DFT results

Within HSE06+D3, Hg3SiO2F6 (No. 164) is found to have a volume of 16 Å³ per atom.